DFT results

HfMoN2 (space group Pmma)
functional: PBEsol
density of states within about 0.2 eV of the Fermi level: 0.307 states/eV per atom
shear modulus (Hill average): 182.7 GPa
Young's modulus (Hill average): 460.0 GPa
Poisson's ratio (Hill average): 0.259
longitudinal speed of sound in a polycrystal: 6.871 km/s
transverse speed of sound in a polycrystal: 3.919 km/s

CaAuAl (space group P-62m), fixed CaCuAl cell
functional: r2SCAN
density of states within about 0.2 eV of the Fermi level: 0.527 states/eV per atom

MgAuAs (space group P6_3mc)
functional: PBEsol
density of states within about 0.2 eV of the Fermi level: 0.199 states/eV per atom
elastic constant C11: 107.6 GPa
elastic constant C12: 112.4 GPa
elastic constant C13: 54.64 GPa
elastic constant C33: 111.0 GPa
elastic constant C44: 24.35 GPa

Ti6O (space group P-31m), -2% uniaxial strain along [11-20]
functional: r2SCAN
density of states within about 0.2 eV of the Fermi level: 0.711 states/eV per atom
energy relative to the unstrained cell: 3.211 meV/atom
uniaxial stress, positive in tension: -3.220 GPa

BaSrPdAg (space group Amm2), -2% (001) biaxial strain
functional: MS1
density of states within about 0.2 eV of the Fermi level: 0.495 states/eV per atom
mean Fermi velocity: 5.175 10⁵ m/s
energy relative to the unstrained cell: 4.264 meV/atom
mean in-plane stress, positive in tension: -1.047 GPa

AgCuHgPbSe4 (space group I-4)
functional: BEEF-vdW
density of states within about 0.2 eV of the Fermi level: 0.326 states/eV per atom

Pt3B2 (space group R-3c)
functional: PBEsol
density of states within about 0.2 eV of the Fermi level: 0.143 states/eV per atom
shear modulus (Hill average): 90.89 GPa
Young's modulus (Hill average): 245.1 GPa
elastic constant C11: 403.7 GPa
elastic constant C12: 235.9 GPa
elastic constant C13: 232.1 GPa

PtNi2Zn (space group I-4m2)
functional: r²SCAN+rVV10
density of states within about 0.2 eV of the Fermi level: 0.751 states/eV per atom
mean Fermi velocity: 3.075 10⁵ m/s
spin polarisation near the Fermi level: -65.39 %
largest spin moment on one atom: 0.847 μB

D022 NbPd3
functional: optB86b-vdW
density of states within about 0.2 eV of the Fermi level: 0.488 states/eV per atom
mean Fermi velocity: 4.487 10⁵ m/s

AgPt3 (space group Pmmm), fixed RhPt3 cell
functional: LDA
density of states within about 0.2 eV of the Fermi level: 1.238 states/eV per atom
mean Fermi velocity: 3.117 10⁵ m/s

Mg3Rh2Au (space group Cmmm), on the lattice of Mg3Rh2Ni
functional: AM05
density of states within about 0.2 eV of the Fermi level: 0.217 states/eV per atom

W4C3 (space group Cmmm), fixed V4C3 cell
functional: HSE06
density of states within about 0.2 eV of the Fermi level: 0.259 states/eV per atom